Calculated properties

compound	symmetry	system	functional	remark	net magnetic moment [μB per atom]
H2CrO2	Cmc21	sheet, 2 layers	LDA+U	not the ground state	0.80